{"compound": "rhombohedral Ag₂ScInBr₆", "space_group": "R3", "method": "PBEsol", "computed Eg [eV]": 1.85}
{"compound": "Cu3Sn", "space_group": "P63/mmc", "system": "+1.5% shear strain between [1-100] and [11-20]", "method": "r²SCAN+rVV10", "computed Eg [eV]": 0.00, "observed": "unstrained Cu3Sn (phase not stated): band gap 0 eV (a metal, no gap)"}
{"compound": "tetragonal Na₂CaMgAs₂", "space_group": "P4̄m2", "method": "LAK", "computed Eg [eV]": 1.72}
{"compound": "rhombohedral CsNa₂Au₃Bi₂", "space_group": "R3̄m", "method": "HSE06", "computed Eg [eV]": 0.44}